Simulation summary

Q: What does r2SCAN meta-GGA give for Y at the coincidence interface of Mo(001) with TiN(001) (most stable site, one solute atom per 0.79 nm², matched at 8:9 surface cells, rotated by 45°, TiN strained by -0.7% and -0.7%) (remark: an idealized interface, with no sites tried inside the TiN)?
A: The smallest Y-N spacing around the Y solute is 2.39 angstrom, the smallest Y-Mo spacing around the Y solute is 2.95 angstrom, the smallest Y-Ti spacing around the Y solute is 3.18 angstrom, the Bader charge on the Y solute atom is 1.53 e, the Hirshfeld magnetic moment on the Y solute atom is 0.00 μB and the V_Voronoi of the Y solute is 19.2 Å3.